Computed values

When LaTiSb₂ (P4/nmm, No. 129) is calculated with OFR2, the computed energy band gap is 0.0 eV.
We ran PBEsol+D3(BJ) on Al₄PAs₂Sb(100) surface (I-42m, No. 121) (slab thickness = 11.5 Å) and found that its computed energy band gap is 0.4 eV.
When the (001) surface of NbAu4 (I4/mmm) (10.2 Å film) is calculated with HSEsol, the computed energy band gap is 0.0 eV.
We ran HSE06 on the (001) surface of ScPtIn2 (Cmcm) (15.1 Å film) and found that its computed energy band gap is 0.0 eV.
We ran HSE06 on a (110) film of CuGaTe2 (about 8 Å thick) and found that its computed energy band gap is 1.6 eV.
When Zr₃MoC₂N₂(010) surface (Cm, No. 8) (slab thickness = 8.0 Å) is calculated with HSE06, the computed energy band gap is 0.0 eV.
We ran r²SCAN on LaFeIrSi2 (I-4m2) and found that its computed energy band gap is 0.0 eV.
We ran r²SCAN on the (110) surface of Fr2Te3 (Cmc21) (6.9 Å film) and found that its computed energy band gap is 1.4 eV.
We ran HSEsol on the (100) surface of WPtAu (P4/nmm) (4.2 Å film) and found that its computed energy band gap is 0.0 eV.
We ran PBEsol+DMFT on SrRuPF (P4/nmm, No. 129) and found that its computed energy band gap is 0.0 eV.
When Au₃Ag₄(010) surface (Immm, No. 71) (slab thickness = 10.2 Å) is calculated with HSE06, the computed energy band gap is 0.0 eV.
We ran PBEsol on a (001)-oriented film of NbGaF₆ (ca. 13 Å thick, in the ordered crystal's own setting) and found that its computed energy band gap is 2.9 eV.